## gamma′-trinickel aluminide, Fe substituting for Al, 25% Fe doping
r2SCAN meta-GGA results
lattice constant a: 3.523 Å
mean distance from the doped site to its 12 nearest neighbours: 2.484 Å
change in volume per atom: -0.258 %